First-principles data

MnFe2Co2 in Fmmm, -2% biaxial strain in the (001) plane
functional: MEAM (force field)
energy relative to the unstrained structure: 10.61 meV per atom
average in-plane stress (tensile positive): -7.649 GPa

ordered GeS1.25Se0.5Te0.25 in Cm, monoclinic, same cell size and shape as Sn4S5Se2Te
functional: GGA-PBEsol
mean nearest-neighbor separation: 2.500 Å
average distance from the Ge site to its 6 nearest neighbors: 2.592 Å

ordered Mg0.5Zn0.5O in R3m, rhombohedral
functional: rigid-ion Morse (force field)
volume: 12 Å³ per atom

Ru2VTa in P4/mmm, tetragonal, (001) plane strained biaxially by -1.5%
functional: GGA-PBEsol
remark: doubtful
energy relative to the unstrained structure: 6.707 meV per atom

ordered YSc0.5In1.5N3 in C2, monoclinic
functional: rSCAN
calculated Eg (direct): 1.776 eV

K2NiF4-type MnSr2O4, applied [100]–[001] shear of +2.25%
functional: SevenNet-l3i5 (machine-learned potential)
energy relative to the unstrained structure: 1.178 meV per atom
shear stress σs: 1.253 GPa

ordered Na0.5Li0.5NbO3 in R3, rhombohedral
functional: PW91
harmonic mean of the directional hole effective masses: 2.843 m_0

VTiZrN3 in P3m1, trigonal
functional: rev-vdW-DF2
density of states within about 0.4 eV of the Fermi energy: 0.548 states/eV per atom